Relaxed structures from a DFT study of interstitial H near the interface of amorphous HfO2 on amorphous In2O3

They can include metastable forms and reference structures, such as a clean host or a free molecule. Learned potentials proposed many of the starting structures, and made any amorphous part.

A periodic cell (HHf40In52O158, charge -1), relaxed in r2SCAN:
251
Lattice="11 0 0 0 11 0 0 0 26.2338" pbc="T T T"
O 10.897 9.495 0.019
O 9.53 7.137 0.231
Hf 7.722 8.165 0.183
O 5.878 9.487 0.223
Hf 5.568 5.507 0.324
O 0.009 4.596 0.433
In 9.858 0.247 0.609
O 1.094 0.819 0.582
In 1.822 5.729 0.583
O 3.9 6.498 0.557
O 7.75 0.889 0.741
O 2.739 3.695 0.986
O 2.833 9.662 1.137
In 5.75 0.355 1.382
In 0.795 2.92 1.426
In 4.401 8.323 1.486
O 3.797 1.277 1.594
O 8.681 9.338 1.64
O 6.508 7.229 1.66
O 9.934 1.989 1.87
In 10.715 8.338 1.911
In 7.949 2.852 2.039
O 5.588 4.608 2.091
O 1.481 7.245 2.107
In 2.154 0.135 2.474
O 6.12 2.006 2.657
In 4.212 3.053 2.709
O 1.059 4.744 2.906
O 8.272 4.722 2.985
O 5.602 10.084 3.124
O 0.202 10.191 3.092
O 1.404 1.941 3.285
In 7.469 9.113 3.282
O 4.249 7.449 3.428
In 6.512 5.894 3.462
In 10.174 5.313 3.58
O 9.955 7.429 3.695
In 2.366 6.408 3.795
In 10.309 1.376 3.885
O 8.275 1.966 4.07
O 3.529 4.455 4.182
O 7.098 7.556 4.505
O 2.681 10.541 4.514
In 6.369 0.884 4.583
O 4.393 1.935 4.661
O 10.458 3.385 4.696
In 1.601 3.566 4.683
In 4.216 8.983 4.88
O 7.944 10.386 4.85
In 0.808 9.596 5.08
O 2.218 8.019 5.294
O 6.461 4.928 5.413
In 8.353 3.529 5.507
O 9.267 5.47 5.634
O 1.299 5.558 5.561
In 8.912 7.495 5.613
O 10.725 0.465 5.699
In 4.86 3.63 5.82
O 5.099 10.564 6.076
In 3.295 0.809 6.183
O 6.778 2.284 6.248
O 1.929 2.526 6.474
O 10.333 8.853 6.459
In 8.993 10.539 6.632
O 4.571 7.837 6.692
In 10.788 4.973 6.995
In 2.613 6.709 7.021
O 4.141 5.123 7.162
In 5.978 6.238 7.191
O 7.556 7.714 7.17
O 9.729 3.122 7.349
In 0.367 1.568 7.538
O 4.361 2.292 7.515
O 1.89 10.848 7.583
In 5.692 9.254 7.906
O 7.369 10.551 7.934
In 6.187 1.348 8.01
O 1.559 5.005 8.146
O 10.117 0.105 8.388
O 9.991 6.311 8.415
In 2.999 3.583 8.48
O 7.137 4.962 8.605
O 1.605 7.656 8.574
In 0.321 9.259 8.609
O 4.7 10.918 8.934
In 8.218 7.176 9.1
O 5.935 7.53 9.126
In 8.713 3.6 9.201
O 7.671 1.771 9.442
O 1.598 2.13 9.367
In 2.673 0.274 9.58
O 9.509 8.855 9.695
In 0.689 5.992 9.765
O 10.48 4.206 9.972
In 8.598 10.847 10.009
O 3.917 4.492 10.077
H 5.464 2.467 10.16
In 5.933 4.382 10.286
O 1.299 9.976 10.443
O 6.613 9.892 10.694
In 5.56 0.672 10.892
In 0.447 2.851 11.143
O 9.838 1.376 11.206
O 7.813 4.122 11.228
O 7.922 7.168 11.188
In 5.7 7.95 11.199
O 3.568 7.482 11.309
O 3.569 0.811 11.427
O 0.442 7.159 11.464
O 1.623 4.76 11.557
O 5.73 5.837 11.809
In 9.643 8.22 11.819
In 1.956 8.629 11.898
In 3.598 5.473 11.978
O 8.866 10.121 12.124
In 8.328 2.493 12.388
O 6.757 1.098 12.496
O 1.131 1.703 12.842
In 7.708 5.717 12.76
O 10.201 3.692 12.885
In 10.499 0.165 12.956
In 3.194 2.124 12.984
In 0.21 5.512 13.019
O 4.404 3.728 13.094
O 5.779 8.69 13.217
O 0.153 9.179 13.28
O 9.486 6.779 13.431
In 7.181 10.21 13.368
O 3.057 9.119 13.593
O 9.259 1.57 14.052
O 7.184 3.55 14.093
O 3.971 6.114 14.185
O 1.467 4.103 14.322
O 3.677 1.02 14.637
Hf 0.115 2.674 14.623
O 6.753 6.059 14.579
O 0.817 6.606 14.71
Hf 4.46 8.139 14.741
Hf 5.373 4.394 14.791
O 8.612 9.185 14.83
In 2.168 10.503 14.823
O 0.429 0.579 15.1
Hf 10.435 8.12 15.116
O 6.882 0.408 15.193
Hf 2.389 5.568 15.54
Hf 7.932 2.291 15.585
O 9.663 3.696 15.654
O 1.164 8.911 15.768
O 3.57 3.917 15.929
O 6.061 8.442 15.913
O 3.8 9.82 16.117
Hf 4.913 0.658 16.224
O 5.887 2.686 16.224
O 9.289 6.612 16.302
Hf 7.168 6.92 16.408
O 3.31 7.24 16.352
Hf 8.087 10.175 16.548
O 9.099 0.945 16.628
O 0.889 2.469 16.609
O 5.692 5.441 16.68
O 10.084 9.573 16.967
Hf 9.398 4.805 17.289
Hf 0.059 0.769 17.378
O 1.701 5.108 17.385
Hf 2.277 8.602 17.398
O 8.015 3.313 17.46
O 6.229 10.755 17.511
Hf 2.554 3.172 17.646
O 3.67 1.241 17.655
O 7.864 8.436 17.767
O 1.54 10.483 17.905
Hf 6.221 4.068 17.971
O 7.637 5.693 18.223
O 0.658 7.556 18.164
O 4.385 3.522 18.55
O 10.592 4.495 18.809
Hf 9.919 8.668 18.807
O 8.453 10.443 18.848
O 1.502 1.728 18.97
O 10.092 1.579 19.051
Hf 6.56 9.712 19.148
O 3.172 9.083 19.232
Hf 2.919 0.209 19.383
Hf 1.201 5.875 19.378
O 5.841 7.871 19.383
O 2.123 3.944 19.645
O 3.15 6.297 19.59
O 9.085 7.207 19.898
O 4.961 10.767 19.925
Hf 0.242 2.965 20.131
O 6.147 4.505 20.071
Hf 7.161 6.433 20.196
O 10.499 9.917 20.258
Hf 8.944 0.64 20.438
Hf 4.089 3.719 20.52
Hf 4.035 7.699 20.519
O 7.208 1.825 20.602
O 0.537 7.44 20.689
O 3.671 1.754 20.79
O 7.175 10.27 21.081
O 0.288 4.946 21.205
O 1.932 10.79 21.223
O 9.584 2.528 21.344
O 8.43 5.168 21.295
Hf 5.622 0.814 21.542
O 5.499 6.671 21.517
Hf 0.861 9.129 21.739
Hf 7.457 3.517 21.827
Hf 9.909 6.56 21.839
O 1.091 2.504 22.007
O 3.198 4.752 21.996
O 7.817 7.634 21.979
O 5.379 2.891 22.148
O 2.807 8.087 22.063
O 9.338 0.151 22.379
O 10.031 8.553 22.646
O 4.266 10.956 22.738
Hf 2.471 1.087 22.836
Hf 8.06 9.584 22.882
Hf 1.319 4.473 23.035
O 6.48 4.794 23.213
O 0.644 6.48 23.249
Hf 10.24 1.823 23.285
Hf 6.527 6.811 23.37
O 6.797 0.335 23.528
O 8.21 2.776 23.5
Hf 4.456 4.417 23.617
O 6.188 8.84 23.648
O 0.815 0.63 23.826
O 3.01 2.839 23.826
O 1.181 9.063 23.827
O 9.189 6.31 23.881
O 10.75 3.692 24.023
O 4.595 6.449 23.987
Hf 2.657 7.33 24.017
O 2.514 5.251 24.52
Hf 5.055 10.319 24.536
Hf 10.498 7.89 24.68
O 8.614 9.045 24.8
O 3.149 0.433 24.88
O 3.559 8.926 24.91
O 9.376 1.142 25.019
Hf 7.453 1.794 25.103
In 9.414 4.814 25.365
O 6.905 6.562 25.428
O 4.994 3.902 25.511
O 5.501 1.151 25.586
O 1.316 7.413 25.62
Hf 1.822 10.072 25.592
In 3.56 2.251 25.88
O 7.866 3.609 26.182

A periodic cell (HHf40In52O158, net moment 1 μB), relaxed in r2SCAN:
251
Lattice="11 0 0 0 11 0 0 0 26.2338" pbc="T T T"
O 10.906 9.512 0.023
O 9.538 7.156 0.23
Hf 7.727 8.216 0.196
O 5.897 9.512 0.208
Hf 5.537 5.532 0.31
O 0.041 4.623 0.419
In 9.873 0.27 0.61
O 1.109 0.837 0.583
In 1.829 5.775 0.63
O 3.904 6.553 0.61
O 7.764 0.909 0.741
O 2.756 3.726 1.001
O 2.863 9.67 1.142
In 5.768 0.374 1.373
In 0.806 2.946 1.425
O 3.812 1.297 1.591
In 4.447 8.369 1.573
O 6.542 7.318 1.732
O 8.698 9.351 1.661
O 9.949 2.019 1.87
In 10.71 8.354 1.932
In 7.967 2.889 2.034
O 5.612 4.646 2.075
O 1.486 7.275 2.166
In 2.173 0.151 2.468
O 6.132 2.04 2.64
In 4.221 3.098 2.689
O 1.048 4.761 2.918
O 8.297 4.758 2.982
O 5.624 10.074 3.101
O 0.228 10.196 3.086
O 1.407 1.952 3.294
In 7.483 9.062 3.309
In 6.538 5.925 3.456
O 4.298 7.473 3.512
In 10.181 5.337 3.633
O 9.95 7.456 3.748
In 2.403 6.438 3.842
In 10.323 1.402 3.885
O 8.293 1.997 4.063
O 3.545 4.505 4.191
In 6.37 0.902 4.514
O 2.71 10.502 4.493
O 4.347 1.977 4.609
O 7.109 7.546 4.623
In 1.627 3.591 4.664
O 10.482 3.4 4.778
O 7.952 10.41 4.817
In 4.296 9.002 4.986
In 0.834 9.559 5.051
O 6.455 4.905 5.37
O 2.292 8.025 5.38
In 8.342 3.517 5.533
O 1.315 5.561 5.604
O 10.752 0.446 5.674
O 9.247 5.452 5.696
In 8.947 7.481 5.703
In 4.862 3.607 5.817
In 3.245 0.817 6.099
O 5.14 10.712 6.054
O 6.743 2.29 6.221
O 1.91 2.55 6.474
O 10.375 8.851 6.475
In 9.018 10.521 6.575
O 4.67 7.883 6.824
In 10.804 4.863 7.008
In 6.055 6.211 7.049
In 2.651 6.706 7.071
O 4.203 5.087 7.238
O 7.565 7.699 7.333
O 9.68 3.013 7.398
In 0.347 1.526 7.503
O 4.319 2.204 7.504
O 1.869 10.847 7.567
In 6.067 1.068 7.76
O 7.425 10.445 7.928
O 1.616 4.992 8.176
O 10.206 6.435 8.267
In 5.833 9.017 8.261
O 10.101 0.065 8.38
In 2.956 3.497 8.372
O 7.369 4.902 8.439
In 0.362 9.222 8.586
O 1.737 7.678 8.676
O 4.653 10.774 8.945
In 8.412 6.971 9.105
O 1.523 2.136 9.331
In 8.626 3.321 9.256
O 5.84 7.016 9.275
In 2.662 0.309 9.538
O 7.183 1.617 9.55
In 0.73 5.998 9.748
O 9.562 8.781 9.718
O 10.368 4.265 9.905
In 8.589 10.75 9.912
O 4.21 3.943 10.125
In 6.072 4.965 10.075
O 6.542 9.562 10.374
O 1.344 10.012 10.479
H 4.232 3.062 10.572
In 5.639 0.459 10.766
O 9.66 1.433 11.046
O 3.771 1.348 11.108
In 0.355 2.883 11.061
O 7.681 4.018 11.143
O 7.975 6.963 11.17
O 3.555 7.361 11.347
In 5.695 7.835 11.319
O 1.7 4.711 11.461
O 0.433 7.107 11.472
In 9.609 8.177 11.815
In 1.941 8.575 11.871
O 5.721 5.782 11.954
In 3.606 5.406 12.118
O 8.775 10.098 12.068
In 8.153 2.392 12.337
O 6.638 0.923 12.464
O 1.073 1.691 12.709
O 10.145 3.723 12.824
In 7.81 5.529 12.823
In 10.462 0.153 12.885
In 3.142 2.102 12.967
In 0.244 5.481 12.969
O 4.363 3.698 13.162
O 5.753 8.736 13.223
O 0.094 9.159 13.225
O 9.501 6.765 13.448
O 3.032 9.143 13.547
In 7.215 10.169 13.506
O 9.217 1.567 13.969
O 7.179 3.537 14.004
O 3.99 6.119 14.226
O 1.471 4.074 14.266
O 3.652 0.988 14.591
Hf 0.083 2.666 14.579
O 6.842 6.003 14.618
O 0.858 6.597 14.635
Hf 5.37 4.407 14.816
Hf 4.41 8.172 14.776
In 2.121 10.486 14.823
O 8.637 9.2 14.895
O 0.4 0.588 14.993
Hf 10.43 8.055 15.056
O 6.899 0.447 15.213
Hf 7.93 2.327 15.565
O 9.655 3.714 15.613
Hf 2.375 5.558 15.552
O 1.106 8.895 15.761
O 3.554 3.926 15.934
O 6.036 8.423 15.887
O 3.783 9.825 16.087
Hf 4.893 0.673 16.208
O 5.885 2.726 16.176
O 9.321 6.63 16.3
O 3.26 7.258 16.344
Hf 7.176 6.94 16.419
O 9.114 1.028 16.6
O 0.892 2.455 16.554
Hf 8.123 10.245 16.61
O 5.668 5.477 16.693
O 10.118 9.74 17.082
Hf 9.4 4.816 17.28
Hf 0.053 0.784 17.408
O 7.997 3.346 17.429
O 1.657 5.113 17.371
Hf 2.234 8.611 17.418
O 6.198 10.75 17.487
O 3.675 1.268 17.633
Hf 2.535 3.174 17.646
O 7.893 8.47 17.751
O 1.594 10.521 17.851
Hf 6.213 4.106 17.982
O 7.647 5.717 18.216
O 0.632 7.575 18.173
O 4.374 3.545 18.537
O 10.573 4.503 18.809
Hf 9.921 8.693 18.836
O 8.394 10.505 18.853
O 1.488 1.738 18.951
O 10.084 1.593 19.055
O 3.164 9.095 19.226
Hf 6.528 9.735 19.154
Hf 2.919 0.22 19.389
Hf 1.18 5.888 19.397
O 5.836 7.882 19.371
O 2.109 3.958 19.635
O 3.127 6.32 19.576
O 9.065 7.235 19.911
O 4.949 10.793 19.921
Hf 0.233 2.981 20.141
O 6.131 4.538 20.064
Hf 7.153 6.459 20.216
O 10.484 9.952 20.265
Hf 8.919 0.672 20.449
Hf 4.079 3.733 20.517
Hf 4.026 7.704 20.524
O 7.191 1.855 20.601
O 0.519 7.469 20.691
O 3.66 1.772 20.781
O 7.156 10.286 21.084
O 0.284 4.97 21.2
O 1.928 10.804 21.209
O 9.573 2.551 21.341
O 8.422 5.187 21.298
O 5.494 6.704 21.533
Hf 5.617 0.834 21.557
Hf 7.448 3.539 21.837
Hf 0.858 9.151 21.755
Hf 9.891 6.585 21.856
O 1.088 2.529 22.001
O 3.193 4.774 21.987
O 7.812 7.65 21.987
O 5.366 2.915 22.145
O 2.795 8.094 22.06
O 9.319 0.177 22.381
O 10.025 8.579 22.653
O 4.254 10.969 22.733
Hf 2.465 1.106 22.839
Hf 8.051 9.607 22.889
Hf 1.311 4.495 23.044
O 6.475 4.814 23.219
Hf 10.233 1.843 23.288
O 0.621 6.494 23.264
Hf 6.543 6.826 23.401
O 6.783 0.356 23.516
O 8.2 2.786 23.495
Hf 4.446 4.438 23.615
O 6.191 8.856 23.654
O 0.803 0.642 23.8
O 2.999 2.858 23.828
O 1.184 9.075 23.832
O 9.155 6.34 23.886
O 10.737 3.717 24.016
O 4.608 6.462 24.022
Hf 2.66 7.348 24.026
O 2.519 5.274 24.511
Hf 5.054 10.336 24.538
Hf 10.499 7.919 24.693
O 8.619 9.078 24.808
O 3.141 0.448 24.877
O 3.566 8.944 24.897
O 9.38 1.163 25.018
Hf 7.456 1.819 25.112
In 9.425 4.856 25.385
O 4.984 3.923 25.51
O 6.899 6.599 25.47
O 5.504 1.174 25.58
O 1.331 7.441 25.634
Hf 1.841 10.069 25.614
In 3.555 2.262 25.884
O 7.882 3.627 26.176

A periodic cell (HHf40In52O158, charge -1), relaxed in r2SCAN:
251
Lattice="11 0 0 0 11 0 0 0 26.2338" pbc="T T T"
O 9.525 7.179 0.235
Hf 7.707 8.178 0.184
O 5.887 9.512 0.164
Hf 5.528 5.56 0.288
O 10.981 4.624 0.376
O 3.869 6.555 0.534
O 1.05 0.871 0.557
In 1.804 5.742 0.559
In 9.839 0.27 0.662
O 7.72 0.913 0.75
O 2.698 3.725 0.975
O 2.796 9.701 1.097
In 5.708 0.379 1.358
In 0.736 2.958 1.398
In 4.383 8.383 1.489
O 3.762 1.317 1.57
O 6.451 7.236 1.587
O 8.65 9.38 1.621
O 9.872 2.056 1.898
In 10.71 8.363 1.864
In 7.882 2.926 2.033
O 5.579 4.628 2.044
O 1.481 7.264 2.059
In 2.102 0.183 2.436
O 6.08 2.011 2.654
In 4.186 3.104 2.676
O 0.948 4.763 2.879
O 5.453 9.99 3.003
O 0.168 10.22 3.006
O 8.158 4.757 3.135
O 1.321 1.986 3.276
In 7.432 9.28 3.276
In 6.279 6.058 3.447
O 4.289 7.403 3.427
In 10.103 5.408 3.576
In 2.339 6.457 3.749
O 10.004 7.513 3.699
In 10.246 1.532 3.944
O 8.215 2.084 4.095
O 3.484 4.54 4.128
O 7.098 7.669 4.434
O 2.638 10.607 4.482
In 6.317 1.054 4.633
O 4.329 2.046 4.648
In 1.575 3.625 4.622
In 4.192 9.062 4.816
O 10.403 3.519 4.863
O 7.81 10.513 4.901
In 0.734 9.628 4.991
O 2.204 8.092 5.203
In 8.137 3.787 5.348
O 6.31 5.116 5.4
O 1.296 5.628 5.521
In 8.867 7.627 5.57
O 10.668 0.52 5.691
O 9.186 5.608 5.664
In 4.735 3.762 5.83
In 3.187 0.899 6.135
O 5.067 10.702 6.084
O 6.675 2.508 6.257
O 1.835 2.605 6.419
O 10.304 8.938 6.457
O 4.55 7.95 6.646
In 8.936 10.616 6.652
In 10.768 4.923 6.846
In 2.599 6.783 6.921
O 4.103 5.237 7.233
In 5.95 6.386 7.194
O 7.522 7.965 7.15
In 0.301 1.679 7.536
O 4.198 2.368 7.493
O 9.774 3.22 7.643
O 1.848 10.964 7.621
In 5.666 9.427 7.818
In 6.041 1.514 7.977
O 1.483 5.061 8.126
O 7.378 10.842 8.124
O 10.089 0.186 8.397
O 1.551 7.762 8.421
In 2.945 3.689 8.541
O 9.808 6.093 8.481
In 0.391 9.452 8.522
O 7.184 5.228 8.639
O 4.664 10.982 9.018
In 8.166 7.338 9.074
O 5.931 7.793 9.125
O 1.49 2.229 9.371
In 9.012 4.108 9.404
In 2.644 0.417 9.613
In 0.623 6.254 9.575
O 9.608 8.884 9.658
O 6.471 2.328 9.828
In 8.646 10.944 10
O 4.037 4.338 10.141
In 6.059 4.409 10.221
O 1.361 10.001 10.429
O 10.683 4.63 10.563
O 9.397 1.947 10.667
In 5.433 0.814 10.911
O 6.622 10.107 11.035
In 0.419 2.769 11.158
O 7.919 7.446 11.195
In 5.642 8.039 11.177
O 7.923 4.373 11.311
O 3.569 7.426 11.263
O 3.492 1.189 11.422
O 0.602 7.131 11.442
O 5.776 5.918 11.725
In 9.777 8.303 11.752
In 2.04 8.659 11.869
O 1.945 4.277 11.975
In 3.724 5.422 11.986
O 9.039 10.332 12.042
In 8.422 2.696 12.438
O 6.671 1.307 12.579
In 7.676 5.999 12.727
In 0.245 5.448 12.795
O 0.911 1.515 12.857
O 10.273 3.65 13.042
In 2.933 2.452 13.079
O 4.609 3.657 13.144
O 5.86 8.574 13.234
In 7.216 10.171 13.22
H 6.215 1.834 13.256
O 9.562 6.819 13.346
O 0.233 9.05 13.263
In 10.443 10.962 13.424
O 3.167 9.121 13.556
O 9.217 1.537 14.052
O 7.189 3.385 14.172
O 4.026 6.072 14.19
O 1.633 3.812 14.478
O 3.663 1.087 14.595
O 6.823 5.957 14.613
O 0.832 6.4 14.634
Hf 0.112 2.613 14.701
O 8.786 9.291 14.655
Hf 5.438 4.329 14.836
Hf 4.516 8.104 14.753
In 2.262 10.489 14.806
O 6.875 0.318 15.101
Hf 10.497 7.972 15.079
O 0.487 0.513 15.236
Hf 2.442 5.494 15.529
Hf 7.949 2.198 15.67
O 9.641 3.602 15.713
O 1.228 8.819 15.687
O 6.192 8.404 15.852
O 3.662 3.89 15.989
O 3.866 9.774 16.08
Hf 4.914 0.642 16.188
O 5.92 2.595 16.293
O 9.282 6.527 16.268
O 3.355 7.188 16.349
Hf 7.188 6.827 16.459
Hf 8.093 10.048 16.468
O 9.122 0.807 16.614
O 0.847 2.43 16.717
O 5.729 5.386 16.743
O 10.072 9.383 16.898
Hf 9.401 4.737 17.326
Hf 0.076 0.72 17.449
O 1.734 5.062 17.369
Hf 2.279 8.534 17.379
O 8.037 3.227 17.542
O 6.268 10.725 17.456
O 3.647 1.178 17.62
Hf 2.575 3.122 17.655
O 7.865 8.37 17.757
O 1.545 10.409 17.887
Hf 6.244 3.995 18.029
O 0.681 7.489 18.126
O 7.68 5.627 18.26
O 4.412 3.42 18.578
O 10.62 4.466 18.816
Hf 9.934 8.62 18.798
O 8.493 10.378 18.823
O 1.505 1.647 19.015
O 10.072 1.576 19.052
Hf 6.579 9.69 19.11
O 3.195 9.037 19.2
Hf 2.936 0.153 19.384
Hf 1.226 5.83 19.37
O 5.857 7.849 19.373
O 2.138 3.892 19.63
O 3.174 6.254 19.572
O 9.087 7.186 19.894
O 4.982 10.745 19.892
Hf 0.251 2.926 20.144
O 6.141 4.482 20.092
Hf 7.164 6.413 20.216
O 10.534 9.903 20.22
Hf 8.94 0.609 20.428
Hf 4.099 3.672 20.535
Hf 4.045 7.663 20.509
O 7.214 1.809 20.585
O 0.538 7.411 20.646
O 3.677 1.708 20.795
O 7.192 10.252 21.044
O 0.31 4.912 21.194
O 1.952 10.744 21.218
O 8.447 5.134 21.284
O 9.589 2.494 21.352
Hf 5.633 0.784 21.534
O 5.497 6.652 21.515
Hf 0.868 9.095 21.716
Hf 7.468 3.491 21.83
Hf 9.922 6.529 21.829
O 1.101 2.47 21.998
O 3.205 4.737 21.982
O 7.816 7.603 21.964
O 2.806 8.051 22.042
O 5.386 2.857 22.149
O 9.344 0.121 22.363
O 10.028 8.528 22.613
O 4.266 10.93 22.713
Hf 2.485 1.065 22.822
Hf 8.053 9.563 22.862
Hf 1.331 4.449 23.03
O 6.481 4.785 23.191
O 0.644 6.46 23.221
Hf 10.241 1.785 23.295
Hf 6.533 6.804 23.375
O 6.797 0.325 23.497
O 8.221 2.775 23.511
Hf 4.461 4.411 23.611
O 6.166 8.833 23.594
O 0.824 0.602 23.824
O 2.997 2.839 23.805
O 1.173 9.048 23.795
O 9.19 6.295 23.862
O 10.758 3.659 24.001
O 4.605 6.437 24.006
Hf 2.65 7.326 24.01
O 2.516 5.249 24.504
Hf 5.049 10.31 24.524
Hf 10.483 7.891 24.665
O 8.586 9.015 24.763
O 3.15 0.445 24.855
O 3.539 8.937 24.88
O 9.367 1.111 25.023
Hf 7.445 1.78 25.106
In 9.392 4.778 25.308
O 6.927 6.554 25.406
O 4.973 3.912 25.504
Hf 1.793 10.098 25.549
O 5.488 1.163 25.555
O 1.294 7.413 25.59
In 3.53 2.272 25.865
O 7.856 3.603 26.169
O 10.875 9.525 26.204

A periodic cell (HHf40In52O158, charge -1), relaxed in r2SCAN:
251
Lattice="11 0 0 0 11 0 0 0 26.2338" pbc="T T T"
O 9.529 7.154 0.218
Hf 7.706 8.166 0.187
O 5.894 9.495 0.153
Hf 5.547 5.542 0.309
O 0.002 4.612 0.378
O 3.886 6.533 0.542
O 1.049 0.863 0.558
In 1.82 5.734 0.565
In 9.841 0.261 0.666
O 7.732 0.881 0.74
O 2.712 3.71 0.976
O 2.811 9.695 1.089
In 5.724 0.358 1.356
In 0.746 2.946 1.399
In 4.389 8.365 1.507
O 3.781 1.305 1.577
O 6.456 7.224 1.593
O 8.657 9.345 1.629
O 9.863 2.05 1.91
In 10.721 8.343 1.867
In 7.889 2.965 2.054
O 5.612 4.593 2.057
O 1.508 7.269 2.052
In 2.11 0.173 2.431
O 6.12 1.978 2.655
In 4.213 3.083 2.68
O 0.985 4.769 2.879
O 8.225 4.872 2.907
O 5.447 9.955 2.982
O 0.186 10.201 2.99
O 1.329 1.976 3.269
In 7.423 9.261 3.273
In 6.4 6.002 3.444
O 4.299 7.394 3.439
In 10.112 5.373 3.562
In 2.362 6.456 3.748
O 10.06 7.494 3.717
In 10.241 1.554 3.949
O 3.524 4.521 4.13
O 8.225 2.21 4.156
O 7.122 7.654 4.445
O 2.65 10.606 4.475
In 6.357 1.081 4.644
In 1.618 3.616 4.61
O 4.368 2.035 4.654
In 4.205 9.056 4.813
O 7.856 10.556 4.838
O 10.464 3.525 4.86
In 0.746 9.616 4.972
O 2.221 8.096 5.211
O 6.402 5.058 5.415
O 1.369 5.621 5.53
In 8.253 3.696 5.65
O 9.219 5.587 5.645
In 8.906 7.605 5.561
O 10.666 0.515 5.674
In 4.779 3.752 5.831
In 3.204 0.888 6.127
O 5.084 10.682 6.088
O 6.683 2.451 6.329
O 1.842 2.593 6.411
O 10.326 8.931 6.449
O 4.575 7.935 6.643
In 8.938 10.587 6.631
In 10.832 4.954 6.831
In 2.644 6.787 6.925
O 7.556 7.954 7.139
O 4.142 5.226 7.227
In 5.989 6.376 7.168
In 0.306 1.665 7.509
O 4.197 2.352 7.49
O 9.7 3.239 7.528
O 1.866 10.957 7.614
In 5.669 9.406 7.837
In 6.013 1.463 8.02
O 1.507 5.054 8.138
O 7.388 10.809 8.105
O 10.097 0.173 8.366
O 1.576 7.754 8.422
In 2.968 3.682 8.533
O 9.837 6.088 8.451
In 0.417 9.449 8.508
O 7.218 5.204 8.623
In 8.193 7.324 9.062
O 5.952 7.751 9.115
O 4.688 10.969 9.05
O 1.498 2.224 9.345
In 9.022 4.089 9.378
In 2.673 0.418 9.607
In 0.635 6.255 9.576
O 9.635 8.865 9.645
O 6.48 2.338 9.827
In 8.649 10.905 9.967
O 4.051 4.351 10.133
In 6.075 4.413 10.214
O 1.386 9.999 10.412
O 9.454 1.95 10.539
O 10.685 4.62 10.53
In 5.482 0.84 10.989
O 6.633 10.066 10.972
In 0.449 2.771 11.133
O 7.947 7.411 11.183
In 5.672 8.039 11.174
O 7.932 4.334 11.312
O 3.588 7.43 11.28
O 3.506 1.204 11.414
O 0.608 7.122 11.45
O 5.793 5.915 11.738
In 9.781 8.305 11.752
In 2.044 8.662 11.859
O 1.936 4.279 11.959
In 3.726 5.426 11.97
O 9.074 10.345 12.006
In 8.462 2.574 12.307
O 6.765 1.278 12.562
In 7.703 5.96 12.716
In 0.245 5.44 12.804
O 0.894 1.526 12.868
O 10.239 3.645 13.008
In 2.923 2.442 13.065
O 4.537 3.712 13.158
O 5.864 8.616 13.231
In 7.206 10.252 13.173
O 0.24 9.05 13.265
O 9.561 6.822 13.355
O 3.158 9.146 13.546
In 10.408 10.936 13.477
H 6.582 2.405 13.551
O 9.206 1.55 14.058
O 7.009 3.2 14.06
O 4.055 6.098 14.229
O 1.582 3.869 14.473
O 3.629 1.115 14.616
O 6.916 5.787 14.643
O 0.833 6.434 14.63
O 8.804 9.353 14.621
Hf 0.088 2.634 14.678
Hf 4.512 8.145 14.744
In 2.251 10.505 14.804
Hf 5.35 4.355 14.861
O 6.871 0.335 15.143
Hf 10.492 7.988 15.08
O 0.479 0.539 15.253
Hf 2.418 5.531 15.544
Hf 7.962 2.16 15.707
O 9.561 3.611 15.663
O 1.222 8.846 15.691
O 6.228 8.37 15.807
O 3.625 3.906 15.987
O 3.885 9.793 16.059
Hf 4.909 0.659 16.183
O 5.92 2.628 16.301
O 9.289 6.52 16.276
O 3.339 7.221 16.351
Hf 7.193 6.796 16.458
Hf 8.064 10.021 16.458
O 9.104 0.79 16.629
O 0.794 2.482 16.718
O 5.696 5.407 16.767
O 10.041 9.345 16.876
Hf 9.397 4.724 17.323
O 1.719 5.081 17.374
Hf 2.257 8.545 17.392
Hf 0.079 0.748 17.452
O 6.239 10.702 17.458
O 3.642 1.196 17.622
O 8.039 3.209 17.561
Hf 2.55 3.133 17.668
O 7.842 8.352 17.754
O 1.537 10.428 17.883
Hf 6.236 3.996 18.031
O 0.672 7.501 18.133
O 7.685 5.611 18.253
O 4.392 3.448 18.571
O 10.61 4.469 18.818
Hf 9.911 8.619 18.792
O 8.483 10.367 18.814
O 1.496 1.664 18.997
O 10.065 1.577 19.053
Hf 6.568 9.683 19.115
O 3.188 9.049 19.199
Hf 2.936 0.162 19.388
Hf 1.213 5.838 19.382
O 5.847 7.844 19.371
O 2.126 3.901 19.634
O 3.157 6.267 19.572
O 9.077 7.184 19.891
O 4.976 10.742 19.902
O 6.135 4.479 20.09
Hf 0.238 2.932 20.152
Hf 7.156 6.41 20.22
O 10.522 9.901 20.213
Hf 8.933 0.602 20.428
Hf 4.094 3.674 20.538
Hf 4.038 7.668 20.51
O 7.208 1.805 20.581
O 0.529 7.41 20.654
O 3.669 1.711 20.787
O 7.192 10.248 21.042
O 0.299 4.911 21.197
O 1.939 10.753 21.209
O 9.581 2.491 21.35
O 8.44 5.129 21.28
Hf 5.633 0.78 21.544
O 5.489 6.65 21.51
Hf 0.858 9.1 21.715
Hf 7.462 3.485 21.831
Hf 9.911 6.527 21.835
O 1.095 2.474 21.998
O 3.198 4.734 21.982
O 7.809 7.595 21.963
O 2.796 8.058 22.035
O 5.38 2.853 22.147
O 9.34 0.118 22.36
O 10.021 8.527 22.611
O 4.256 10.93 22.713
Hf 2.478 1.066 22.826
Hf 8.048 9.56 22.865
Hf 1.322 4.446 23.038
O 6.473 4.782 23.185
O 0.641 6.457 23.223
Hf 10.233 1.786 23.299
Hf 6.524 6.8 23.377
O 6.789 0.316 23.49
O 8.209 2.753 23.501
Hf 4.454 4.41 23.617
O 6.16 8.829 23.586
O 0.819 0.602 23.82
O 2.993 2.836 23.808
O 1.167 9.047 23.792
O 9.186 6.291 23.859
O 10.744 3.664 24.002
O 4.595 6.439 23.989
Hf 2.644 7.323 24.004
O 2.515 5.245 24.506
Hf 5.047 10.303 24.525
Hf 10.483 7.888 24.664
O 8.582 9.008 24.763
O 3.147 0.441 24.858
O 3.536 8.932 24.87
O 9.373 1.111 25.025
Hf 7.45 1.779 25.118
In 9.394 4.801 25.34
O 6.923 6.543 25.405
O 4.978 3.91 25.504
O 5.491 1.154 25.558
O 1.298 7.409 25.589
Hf 1.795 10.086 25.553
In 3.54 2.262 25.869
O 7.858 3.593 26.16
O 10.874 9.514 26.205
